Computed values

Q: What does r²SCAN+rVV10 give for HBr/GeO2(110) (rutile, 1.9 molecules nm⁻² adsorbed on the clean surface) (1.07 nm² surface cell) (remark: from a provisional projection; sensitive to the slab's thickness)?
A: The avg. ICOHP (Ge–O back bonds, intact), before modification, surface Ge binding 1 added Br is -6.25 eV and the bond-averaged ICOHP for intact back bonds from surface Ge with 1 added Br to neighboring O, after modification is -5.29 eV.

Q: What does r²SCAN+rVV10 give for the reaction Si-O + H2S → Si-SH + H-O of one molecule with one Si-O bond in amorphous phase of Si2N2O (in the transition state, for a 1.64 Å bond chosen as representative, where the Si under attack is bound to 1 O and 3 N and the departing O to 2 Si at 133° to the bond) (remark: a learned potential made the glass; the attacked bond doesn't fully break)?
A: The Bader charge on the attacked Si atom is 3.01 e, the net Bader charge on the departing O is -1.54 e, the atoms-in-molecules (AIM) net charge of the molecule's sulfur is -0.53 e and the q_Bader(transferred H) is 0.59 e.

Task: estimate the ωB97X-D3(BJ) result for the activated complex in the gas-phase protolytic reaction between ReF6 and HCOOH that yields Re(HCOO)F5 and HF (on the doublet potential energy surface).
Answer: d(H–F) of the forming bond 0.97 angstrom and Mayer's bond order for the nascent hydrogen-fluorine bond 0.84

Q: What does DD-PBE0 on HSE06 geometries give for Au on In's site in bixbyite In2O3 [Ia-3] (charge +1, spin 1/2, on the In site with 6 O at a mean 2.18 Å, about Ci symmetry) (remark: this charge is never the stable one)?
A: The total gold spin population is 0.38 electrons, the total indium spin population is 0.00 electrons and the total oxygen spin population is 0.62 electrons.

Q: What does harmonic transition-state theory on rev-vdW-DF2 give for the reaction Si3H8* → SiH3SiH2SiH2* + H* on Si-terminated IrSi(011) (axes b < a < c) precovered with 4.4 PF3 per nm² (surface cell area 1.57 nm²) (remark: this method missed its lab check on clean surfaces' barriers)?
A: The lg(k_fwd/s⁻¹) at 200 °C is 0.8, the lg(k_fwd/s⁻¹) at 300 °C is 2.5, the lg(k_fwd/s⁻¹) at 400 °C is 3.7, the log10 kb (s⁻¹ per site, unit coverages) at 300 °C is -0.8 and the log10 of the probability of reaction per impinging gas molecule at 300 °C, provided the layer does not block it is -11.1.

Task: estimate the HSE06 on r²SCAN geometries result for an O atom (bonded to 1 In and 2 Ga at 1.87 to 2.07 Å) in amorphous In-Ga-Zn oxide (In:Ga:Zn = 3:2:1) (defect-free, quenched sample 3) (remark: such values missed their lab check; a learned potential made the glass; the sign means little, as η is near 1).
Answer: ¹⁷O quadrupole coupling C_Q (eQV_zz/h) -4.89 MHz

Task: estimate the r²SCAN ΔSCF result for a Mo vacancy paired with Cl substituting for S in molybdenite (molybdenum disulfide) [#194] (2H polytype, at the measured lattice, charge -3, atom: S with 2 Mo at 2.35 to 2.36 Å, 2.5 Å from the defect) (remark: such values missed their lab check, which had only other elements).
Answer: S 2p core-level shift relative to the perfect crystal -2.41 eV, initial-state S 2p binding-energy shift with respect to the pristine crystal -2.15 eV and ΔEB(S 2p) due to final-state effects (vs. the pristine host) -0.26 eV

Q: What does DFT (PBEsol) give for Al/H co-substituted tetragonal Hf0.5Zr0.5O2 of space group P42/nmc, with Al on 3.12% of cation sites and H on 1.56% of anion sites (fully relaxed Zr16Hf15AlO63H supercell, one special quasi-random structure) (remark: the same calculation in r2SCAN+rVV10 missed its lab check)?
A: The ΔE relative to the polar Pca2_1 phase is 37.0 meV per formula unit.

Task: estimate the HSE06 ΔSCF on r²SCAN geometries result for a Ga atom (neighbours O at 1.77, 1.80 and 1.82 Å; nearest metal Zn at 3.12 Å; 2.39 Å from the defect) at an O vacancy (charge +2; the missing O was bonded to 1 In, 1 Ga and 1 Zn; nearest metals Ga at 2.4 Å, Zn at 2.6 Å, In at 2.6 Å, Ga at 2.8 Å and Ga at 2.9 Å) in amorphous In-Ga-Zn oxide (In:Ga:Zn = 1:4:1) (remark: not checked against measurements; a learned potential made the glass; without the cell's charged background, about 0.2 eV higher per unit of positive charge).
Answer: Ga 2p XPS binding energy shift vs. the mean over Ga atoms in the defect-free film 1.49 eV

Q: What does harmonic transition-state theory on RPBE//rev-vdW-DF2 give for the reaction CH3CH* → CH3* + CH* on Mo/Si-terminated tetragonal MoSi2(110)?
A: The lg(k_fwd/s⁻¹) at 200 °C is 3.0, the lg(k_fwd/s⁻¹) at 300 °C is 4.7, the lg(k_fwd/s⁻¹) at 400 °C is 6.0 and the log10 kb (s⁻¹ per site, unit coverages) at 300 °C is 2.0.

Q: What does DD-PBE0 on HSE06 geometries give for Au substituting for In in indium phosphide (charge +1, spin 3/2, about Td symmetry, nucleus: P with 4 In at 2.56 Å, 10.54 Å from the atom with the most spin, mean of 12 alike) (remark: the ground state is unsure; the isotropic part lacks core polarization)?
A: The ³¹P Fermi contact hyperfine constant is 2.13 MHz and the dipolar ³¹P hyperfine coupling T (A∥ = A_iso + 2T) is 0.93 MHz.

Q: What does RPBE at r²SCAN's lattice give for Ga substituting for Si paired with B substituting for Si in 4H-silicon carbide (4H polytype, charge -1, C1 symmetry, local vibrational mode: the 2nd highest of 3, in a phonon gap) (remark: its lab check passed, but had no case like this)?
A: The vibrational wavenumber in the harmonic approximation using a cell with 96 sites and a single k point is 700 cm^-1.

Q: What does HSE06 on r²SCAN geometries give for an H atom (neighbours Zn at 1.59 Å (which has 3 O), Zn at 1.73 Å (4 O), Ga at 2.13 Å (3 O); nearest O at 2.43 and 2.59 Å) at an O vacancy with one H 2.3 Å away (charge 0; as H on metal; the missing O was bonded to 1 Ga and 2 Zn; the metals nearest to the vacant site are Ga at 1.7 Å, Zn at 1.8 Å, Zn at 2.2 Å, Zn at 2.6 Å and Ga at 3.2 Å) in amorphous InGaZnO_x (In/Ga/Zn molar ratio 1/3/6) (remark: a learned potential made the glass; this form is never the stable one in HSE06)?
A: The Ns↑ − Ns↓ in the atom's PAW sphere is 0.052 electrons.

Task: estimate the ωB97M-V/C-PCM//B3LYP-D4 result for aqueous Si-Sn oxidation by CH3CO3H (SiGeSn cluster model: Si(OH)3-SnH3) (etchant conc. 1 M, 3 added explicit waters, alternate to the lowest path located, single-step oxidation mechanism) (remark: this method missed its lab check).
Answer: free energy of activation ΔG_act (25 °C, max. rise from reactants or any prior minimum) 91.0 kJ/mol

Q: What does harmonic transition-state theory on optB88-vdW//rev-vdW-DF2 give for the reaction IrO(Cp)* → IrO* + (Cp)* on Ir(111) (remark: the same calculation in rev-vdW-DF2 missed its lab check on barriers; an adsorbate's ring lies on the surface, and has nearly left its metal)?
A: The lg(k_fwd/s⁻¹) at 200 °C is 7.4, the lg(k_fwd/s⁻¹) at 300 °C is 8.4 and the lg(k_fwd/s⁻¹) at 400 °C is 9.1.

Task: estimate the rev-vdW-DF2 result for silicon atom replacing tungsten next to a missing sulfur atom in a free-standing 2H-WS2 monolayer (remark: not checked against measurements).
Answer: formation energy when neutral (from diamond-structure Si, bcc W and α-S) 5.57 eV